## In₃Ga₂P₄Sb (space group R3m), -0.8% biaxial strain in the (0001) plane
hybrid DFT (HSE06) results
calculated band gap: 0.00 eV

## Mo₂RuRh₃Si₂ (space group I4mm), -2.4% uniaxial strain along [110]
MACE-MPA-0 (machine-learned potential) results
energy relative to the unstrained cell: 9.680 meV/atom
uniaxial stress, positive in tension: -9.807 GPa

## MgYScAu₂ (space group I-4m2)
AM05 results
density of states within about 0.2 eV of the Fermi level: 0.938 states/eV per atom

## CuAlSSe (space group I2₁2₁2₁)
r2SCAN+D3(BJ)-ATM+SOC results
calculated band gap: 1.81 eV

## GaAl₆As₇ (space group R3m)
GW (G0W0@PBE) results
calculated band gap: 1.76 eV

## NaLiMgS₂ (space group P3m1)
DFT (PBEsol) results
mean electron mass: 0.27 m_e

## Sc2ZrN2 (space group R-3m)
RPA@r2SCAN results
energy of formation: -1.58 eV/atom

## LaMo2Ge2C (space group P4/mmm)
HSE12s results
volume: 16.7 Å³/atom

## SnGeSe₂ (space group Cm)
PET-OMat-S (machine-learned potential) results
remark: doubtful: it includes the strain energy of another functional's geometry
energy of mixing from GeSe and SnSe in the I4/m structure: 7.514 meV/atom

## WMoPtAl (space group F-43m)
HISS results
calculated band gap: 0.00 eV

## Ti₂GaN (space group R3m)
DFT-LDA results
volume: 12.4 Å³/atom

## MgYPt2 (space group Fm-3m)
hybrid DFT (HSE06) results
volume: 18.8 Å³/atom